Calculated properties

Se (space group Pbca) by rev-vdW-DF2 => ΔE_f 0.14 eV atom⁻¹; vs measured: Se (amorphous, vitreous): formation enthalpy 5 kJ/mol (298 K, relative to gray Se)